Computed values

Compound; Case; Functional; Remark; min. d(Si–N), adsorbate Si to surface N [Å]
SiH2 adsorbed on bare cubic TaN(100), distorted; coverage 0.65 per nm², intact; rev-vdW-DF2; "the thin slab distorts; the surface is metastable, as it has a lower form; a bond of the surface opens"; 1.68